Computed values

Compound & Symmetry & Method & Width of hyperbolic range [eV] & Mean interband ε2 from 800 to 2500 nm \\
\hline
Ta₃VMo₄ & P4/mmm & DFT (r2SCAN) & 0.00 & 31 \\